Computed values

| Crystal | System | Theory | Remark | Result |
|---|---|---|---|---|
| CHCHCHCHC adsorbed on the Ru (101̄5) facet | - | rev-vdW-DF2 | this method missed its lab check | ΔE_form (ref. CH₄(g) and H₂(g)) 3.48 eV |
| SiHCl2 adsorbed on Mo(110) | - | optB88-vdW//rev-vdW-DF2 | the same calculation in rev-vdW-DF2 missed its lab check; some starts fell apart, so it may be short-lived | formation energy relative to HCl(g), SiH₄(g) and H₂(g) -3.71 eV |
| substitutional nitrogen impurity (N_O) in amorphous InGaZnO₄ | at an O site originally bonded to Ga at 1.89 Å, Zn at 2.02 Å, In at 2.18 Å, Fermi level at the conduction band minimum, against ½N2 and ½O2 | HISS | a learned potential made the glass; not checked against measurements, and a related check on crystals missed; a single hole may be bound too weakly; one site in one model | formation energy of the defect in the 0 charge state 4.53 eV |
| CH3C(O)CHC(CH2)O adsorbed on Rh(211) | - | r2SCAN+rVV10//rev-vdW-DF2 | the same calculation in rev-vdW-DF2 missed its lab check; the slab's lower magnetic state isn't used | formation energy relative to CH₄(g), H₂O(g) and H₂(g) 4.30 eV |